Formula & Symmetry & Case & Method & Remark & Result & lab value \\
\hline
Cu$_2$ZnNiTe$_4$ (copper zinc nickel telluride) & I$\bar{4}$2m & wavelength: 633, thickness: 10 & r²SCAN+rVV10, from the optical spectrum & - & plasma energy of the free electrons 2.38 eV & - \\
HgBr$_2$ (mercury bromide) & Fd$\bar{3}$m & - & r²SCAN+rVV10 & - & formation energy -0.52 eV/atom & HgBr2 (Cmc21): formation enthalpy = -169.5 kJ/mol (single crystal, 298 K) \\
Ca$_2$Nb$_2$O$_7$ (calcium niobium oxide) & Cc & - & r²SCAN & without LO-TO splitting & highest zone-center phonon 885 cm-1 & - \\
Zr-Ti-Tc compound Zr$_5$Ti$_3$Tc & R3 & (11$\bar{2}$3) surface & r²SCAN & - & surface energy 1.83 J/m2 & - \\
RbAl$_3$GeSb$_2$ & Ama2 & temperature: 300 & Boltzmann equation in r²SCAN & - & mean lattice thermal conductivity in r2SCAN at 300 K 0.90 W/(m K); lattice thermal conductivity in its worst direction at 300 K by the Boltzmann equation in r2SCAN 0.85 W/(m K); ratio of the best direction's lattice thermal conductivity to the worst's at 300 K by the Boltzmann equation in r2SCAN 1.10; mean width of the phonons, as a share of their frequency, at 300 K by the Boltzmann equation in r2SCAN 3.95 %; share of the lattice thermal conductivity that is tunnelling between modes at 300 K by the Boltzmann equation in r2SCAN 15.73 % & - \\
MgPtH & P4/mmm & - & r²SCAN & - & bulk modulus 121 GPa & - \\
Pb$_3$Mg$_2$GeV$_2$O$_{12}$ & I4$_1$/acd & - & r²SCAN+U & - & bulk modulus 111 GPa & - \\
GeSiAs$_2$ & P3m1 & - & HSE06 & - & complexity factor of the holes in HSE06 1.7; hole mass in HSE06, in the lightest direction 0.11 mₑ; hole mass in HSE06, in the heaviest direction 0.65 mₑ; least vertical distance from the holes' band to the next, near its edge, in HSE06 1.05 eV; assured complexity factor of the holes in HSE06 1.7; assured density-of-states mass of the holes in HSE06 0.34 mₑ & - \\
Hf$_{10}$CuGa$_2$Sb$_5$ (hafnium copper gallium antimonide) & Cm & (010) surface & r²SCAN+rVV10 & - & work function 4.29 eV & - \\
LuBiB$_{15}$C$_{11}$N$_{15}$H$_{26}$Te$_3$ & P1 & - & r²SCAN+rVV10 & - & magnetic moment 0.00 μB/atom & - \\
Sc(C$_2$H$_3$O$_2$)(OCN)F & P1 & - & HSE06 & - & electronic permittivity 2.22; lowest optical vibration at Γ 83 cm⁻¹; highest vibration at Γ, with the longitudinal shift 3193 cm⁻¹ & - \\
Ti(SeO$_3$)$_2$ & P2$_1$/c & - & r²SCAN+rVV10 & - & calculated band gap 2.80 eV & - \\
Ba$_2$BiCdO$_6$ (barium bismuth cadmium oxide) & Fm$\bar{3}$m & - & r²SCAN+rVV10 & - & volume 15.2 Å³/atom & - \\
Ir2HfGa & I4/mmm & - & GGA-PBEsol & - & formation energy -0.80 eV/atom & - \\
Na-Zn-Al compound Na$_2$Zn$_9$Al$_8$ & R$\bar{3}$m & - & r²SCAN & - & mean ε2 of the transitions between bands from 800 to 2500 nm 84.9; mean absorption of a small sphere in water from 700 to 1350 nm 1.9 μm² per μm³; mean absorption of a small sphere in water from 400 to 700 nm 6.6 μm² per μm³ & - \\
Mn$_4$B$_6$O$_{13}$ & I$\bar{4}$3m & - & r²SCAN+U & - & volume 9.6 Å³/atom & - \\
Zn$_2$SnON$_2$ & I$\bar{4}$m2 & (116) surface & r²SCAN & - & surface energy 1.51 J/m2 & - \\
In$_3$O$_3$N & R$\bar{3}$m & - & r²SCAN & - & shear modulus 60 GPa; Young's modulus 160 GPa & - \\
LaPt$_3$B (lanthanum platinum boride) & P4mm & - & r²SCAN & - & bulk modulus 176 GPa & - \\
AuAsTe & C2/c & temperature: 300 & r²SCAN+rVV10 & - & lattice thermal conductivity in its best direction at 300 K by the Boltzmann equation in r2SCAN 5.09 W/(m K); mean lattice thermal conductivity with one isotope of each element at 300 K by the Boltzmann equation in r2SCAN 3.80 W/(m K); share of the heat-carrying phonons' scattering that is by four-phonon collisions at 300 K by the Boltzmann equation in r2SCAN 8.4 %; free path beyond which half of the heat is carried at 300 K by the Boltzmann equation in r2SCAN 45.3 nm; lattice thermal conductivity along a at 300 K by the Boltzmann equation in r2SCAN 4.60 W/(m K); lattice thermal conductivity along b at 300 K by the Boltzmann equation in r2SCAN 1.95 W/(m K) & - \\
La2MgS3 & P-3m1 & - & r²SCAN+rVV10 & - & magnetic moment 0.00 μB/atom & - \\
Rb3Er2Cl9 & P-3m1 & - & r²SCAN+rVV10 & - & shear modulus 11 GPa; Young's modulus 27 GPa & - \\
reidite (ZrSiO4) & I41/a & (001) surface & r²SCAN & - & surface energy 1.15 J/m2 & - \\
Sc2Mg14N3 & P-3m1 & - & r²SCAN & - & shear modulus 32 GPa; Young's modulus 81 GPa & - \\